When PdPt (space group Pmmn) is calculated with r2SCAN, the free-carrier plasma energy without interband screening is 6.71 eV, the unscreened plasma energy (minimum over polarisation directions) is 6.43 eV, the −ε′/ε″ (633 nm) is 0.99, the solar absorptance at zero transmittance is 22 %, the visible transmittance T_vis at a film thickness of 10 nm is 20 % and the width of the hyperbolic frequency range is 0.00 eV.
When BaCa2MgAu4 (space group R-3m) is calculated with r2SCAN, the reflectance trough wavelength is 470 nm and the dip reflectivity R_dip is 43 %.